vdW-DF3-opt1 run on ordered PbSe0.375S0.625 (P2/m, No. 10) (remark: doubtful: it includes the strain energy of another functional's geometry) finished: formation energy = -0.62 eV/atom
r2SCAN meta-GGA run on bixbyite scandium(III) oxide, substitutional strontium impurity at the scandium site (site 1 of 2), 1 of 16 replaced finished: calculated widest gap near the Fermi level = 4.287 eV, calculated gap between filled and empty levels = 0.000 eV; vs experimental value: undoped Sc2O3 (cubic, Ia-3): band gap = 6.0 eV
r2SCAN meta-GGA run on Bi3AsSe3O4 (Amm2, No. 38) finished: density = 7.793 g/cm³, mean distance to the nearest neighbour = 2.288 Å, lattice constant a = 8.158 Å, lattice constant b = 3.853 Å, lattice constant c = 13.60 Å, mean distance from Bi to its 4 nearest neighbours = 2.436 Å
HSE06 hybrid DFT run on A15 PtMo3, substitutional nickel impurity at the molybdenum site, 1 of 24 replaced finished: density of states within about 0.4 eV of the Fermi level = 0.698 states/eV per atom
vdW-DF-C09 run on intermetallic Ti2Rh (I4/mmm, No. 139), (001) slab, 19.4 Å thick film (remark: doubtful: it includes the strain energy of another functional's geometry) finished: surface energy = 3.22 J/m2
r2SCAN meta-GGA run on ordered Mg0.5Hg0.5Te (P3m1, No. 156), (11-20) slab, 6.9 Å thick film finished: surface energy = 0.25 J/m2
r2SCAN meta-GGA run on AlGaNAs (P2221, No. 17), (110) slab, 10.7 Å thick film finished: ionization energy = 4.95 eV
HISS run on intermetallic Ba2CaAu (R3m, No. 160), (11-20) slab, 6.7 Å thick film finished: calculated band gap = 0.00 eV
HSE06 hybrid DFT run on CaIrPtSi2 (calcium iridium platinum silicide) (P4/nmm, No. 129) finished: calculated band gap = 0.00 eV
DFT (PBEsol) run on NaH4AsO5 (P21/m, No. 11), substitutional nitrogen impurity at the oxygen site (next to 1 As and 3 H), x_N = 10% (remark: doubtful) finished: mean distance from the doped site to its 4 nearest neighbours = 1.607 Å
HSE06 hybrid DFT run on thortveitite-type indium pyrosilicate, substitutional gold impurity at the indium site, 1 of 6 replaced (remark: doubtful: two programs disagree under PBEsol) finished: substitution energy = 6.08 eV
DFT (PBEsol) run on Sc2AlIn3N6 (P31m) finished: density = 5.346 g/cm³, mean distance to the nearest neighbour = 2.020 Å, lattice constant a = 6.000 Å, lattice constant c = 5.434 Å, mean distance from Al to its 4 nearest neighbours = 1.922 Å, mean distance from Sc to its 4 nearest neighbours = 2.120 Å